Calculated properties

Compound, System, Functional, Remark, BDE(0 K) [eV]
gas-phase dissociation Cu(OMe)2 → Cu(OMe) + OCH3, -, B2GP-PLYP-D3(BJ)//ωB97X-D3(BJ), not checked against measurements; the double hybrid and the other functionals disagree, 1.83
dissociation of gaseous CoCl₂(NH₃) into CoCl₂ and NH₃, -, r²SCAN-D4//ωB97X-D3(BJ), not checked against measurements, 1.09
reaction RuF₂(g) → RuF(g) + F(g), -, B2GP-PLYP-D3(BJ)//ωB97X-D3(BJ), not checked against measurements, 5.19
gas-phase dissociation Hf(EtCp)(NMe2)2 → Hf(EtCp)(NMe2) + NMe2, -, ωB97M-V//ωB97X-D3(BJ), not checked against measurements; spin-contaminated, 3.91
gas-phase dissociation SiCpH2 → SiCpH + H, -, B2GP-PLYP-D3(BJ)//ωB97X-D3(BJ), not checked against measurements, 2.14
the gas-phase dissociation SiH2(NCO) → SiH2 + NCO, -, PBE0-D3(BJ)//ωB97X-D3(BJ), not checked against measurements, 4.18
gas-phase dissociation Se(vinyl)2 → Se(vinyl) + C2H3, -, ωB97M-V//ωB97X-D3(BJ), not checked against measurements, 2.99
reaction CFI(g) → CI(g) + F(g), -, r²SCAN-D4//ωB97X-D3(BJ), not checked against measurements, 4.96
the gas-phase dissociation GeHFCl2 → GeFCl2 + H, -, r²SCAN-D4//ωB97X-D3(BJ), not checked against measurements, 3.25
gas-phase dissociation Hf(OMe)3 → Hf(OMe)2 + OCH3, -, ωB97M-V//ωB97X-D3(BJ), not checked against measurements, 4.71
gas-phase dissociation AlMe(PH3) → Al(PH3) + CH3, -, PBE0-D3(BJ)//ωB97X-D3(BJ), not checked against measurements, 2.66
dissociation of gaseous Mo(C₄H₆)(CO) into Mo(C₄H₆) and CO, ligand: butadiene, ωB97M-V//ωB97X-D3(BJ), not checked against measurements; a ground state's spin is unsure, 1.95